{"formula": "HF-induced splitting of B(OH)₂-OB(OH)₂ (B₂O₃ model cluster) at its B–O bond under aqueous conditions", "case": "3 additional explicit H₂O, etchant at 1 mol L⁻¹, associative reaction path", "xc": "PBE0-D3(BJ)/SMD//B3LYP-D4", "remark": "this method missed its lab check", "Gibbs free energy of association of the separated reactants into the reactant complex at 25 °C [kJ mol⁻¹]": 16.4, "relative Gibbs energy of TS1 (B-F bond forming and H transfer, 25 °C, separated reactants taken as zero) [kJ mol⁻¹]": 50.3, "Gibbs free energy of the first intermediate (adduct) relative to the separated reactants at 25 °C [kJ mol⁻¹]": 19.7, "Gibbs free energy of the second intermediate (adduct) relative to the separated reactants at 25 °C [kJ mol⁻¹]": 31.5, "G_rel of the 3rd TS (B-O bond-breaking step, T = 25 °C, zero at isolated reactants) [kJ mol⁻¹]": 35.8, "ΔG_PC relative to isolated reactants (T = 25 °C) [kJ mol⁻¹]": 15.0}
{"formula": "beta-Si₃N₄", "case": "C_N–P_Si pair, charge state +1, Cs symmetry", "xc": "PBEsol at r2SCAN's lattice", "average distance between the defect P atom and 3 neighboring N atoms [Å]": 1.668, "d(C–P) at the defect [Å]": 1.734}